{"formula": "4H-SiC(000-1) with bilayer-height steps and H termination away from the reaction site", "case": "reaction GeH4(g) → GeH3* + H* (dissociative adsorption) at two neighbouring atoms of a step's edge (bare Si and bare Si), 2.62 nm² cell", "xc": "r²SCAN+rVV10", "remark": "its electronic state is in doubt", "Bader charge on the reacting Ge atom in the transition state [e]": 1.21, "Bader charge on the reacting H atom in the transition state [e]": -0.30}